First-principles data

crystal & symmetry & case & functional & surface energy [J m⁻²] \\
\hline
AuS & P6$_{3}$mc, hexagonal & (10-10) surface plane, 9.9-Å-thick slab & PBEsol & 0.21 \\
monoclinic AlGaO$_{3}$ & - & (001) surface plane, 22.2-Å-thick slab & PBEsol & 1.32 \\